With r²SCAN, we obtain for cubic Ba4CaTa3O12 in No. 229 a V/N of 14.4 Å³/atom.
Calculations on orthorhombic CsMgScF6 in No. 74 with r2SCAN shifted to the HSE06 gap yield a refractive index n along [100] at λ = 589 nm of 1.45, a refractive index nb at 589 nm of 1.44 and a refractive index along the c axis at 589 nm of 1.45.
With r²SCAN, we obtain for Mn3PdS6 in R-3 (remark: metallic, and in good metals electrons carry most of the heat) a B/G of 2.22, a vl of 4.65 km/s, a transverse elastic wave velocity vt of 2.47 km/s, an average elastic wave velocity vm of 2.76 km/s, a Debye characteristic temperature of 313 K and a κL,min of 0.78 W m⁻¹ K⁻¹.
With r2SCAN+rVV10, we obtain for orthorhombic Nb2PS10 in No. 18 a n(Nb 4d) per atom summed over filled states of 4.0, an occupied Nb 4d band centre relative to the VBM of -3.17 eV, a n(P 3p) per atom summed over filled states of 2.8, a n(S 3p) per atom summed over filled states of 4.3 and an occupied S 3p band centre relative to the VBM of -3.76 eV.
Calculations on orthorhombic Ba2Rh4Si5 in No. 63 with r²SCAN yield an interband contribution to ε2 at 3 eV of 15 and an interband contribution to ε2 at 5 eV of 7.2.
With r²SCAN, we obtain for orthorhombic NaGaF4 in No. 60 a hole effective mass along b of 2.4 mₑ and a hole effective mass along [100] of 8.7 mₑ.
With r²SCAN, we obtain for YPd in Pm-3m an absorption cross section per unit volume of a small sphere in water from 400 to 700 nm of 33 μm²/μm³ and an absorption cross section per unit volume of a small sphere in water from 700 to 1350 nm of 8.3 μm²/μm³.
With r²SCAN, we obtain for monoclinic Rb2TiSi6O15 in No. 9 an E_hull of 0.0 meV per atom, an atomization energy per atom of 6.19 eV/atom and a ρ_calc of 3.04 g/cm³.